Simulation summary

Calculations on Ga$_{3}$PAsSb in P3m1, #156 with PET-OMAD-S+D3(BJ) (machine-learned potential) yield a volume per atom of 22.9 Å3/atom.